Calculated properties

r2SCAN with hybrid band edges run on amorphous Ti0.7Nd0.3O1.85/GaN gate stack (remark: a learned potential made the glass; 4f levels left out; this method missed its lab check) finished: hole barrier height = 1.034 eV
HSE06 + spin-orbit coupling run on 8H-SiC, hole carriers finished: S (900 K, doping 1e+18 cm⁻³) = 747 μV/K, S (900 K, doping 1e+19 cm⁻³) = 549 μV/K, S (900 K, doping 1e+20 cm⁻³) = 352 μV/K, S (900 K, doping 1e+21 cm⁻³) = 169 μV/K
r²SCAN run on Ra2AmTaO6 in #148 finished: Ta–O nearest-neighbor distance = 2.00 Å, Am–O nearest-neighbor distance = 2.33 Å, Ra–O nearest-neighbor distance = 3.00 Å
r2SCAN with HSE06 band edges run on YSnF7 in #14, antisite Y on the Sn sublattice, Δμ at the growth limit of lowest defect ΔHf (remark: further charges may be stable) finished: formation energy (EF = Eg/2) = 0.70 eV
r2SCAN + spin-orbit coupling run on Sb4O5Cl2 in #14, hole carriers finished: maximum power factor per unit relaxation time (PF/τ) at 300 K = 8.4 ×10¹⁰ W/(m K² s), maximum power factor per unit relaxation time (PF/τ) at 600 K = 19 ×10¹⁰ W/(m K² s), maximum power factor per unit relaxation time (PF/τ) at 900 K = 30 ×10¹⁰ W/(m K² s)
r²SCAN run on Mg3Nb6O11 in #164 finished: electron polaron effective mass = 1.8 mₑ, polaron mass for holes = 2.9 mₑ
r2SCAN+rVV10 run on MgCd4Se5 in #82 finished: u_rms of Mg along c at 298 K = 0.133 Å, Mg RMS displacement ⊥ c at 298 K = 0.131 Å, u_rms of Cd along c at 298 K = 0.146 Å, Cd RMS displacement ⊥ c at 298 K = 0.145 Å, u_rms of Se along c at 298 K = 0.127 Å, Se RMS displacement ⊥ c at 298 K = 0.126 Å
r2SCAN + spin-orbit coupling run on Hf2NbFe in #123 finished: Hf orbital magnetic moment (spin quantization axis along c) = -0.019 Bohr magnetons, Nb orbital magnetic moment (spin quantization axis along c) = -0.008 Bohr magnetons, Hf orbital moment for magnetization along the a axis = -0.017 Bohr magnetons, Nb orbital moment for magnetization along the a axis = -0.012 Bohr magnetons, Fe orbital moment for magnetization along the a axis = 0.020 Bohr magnetons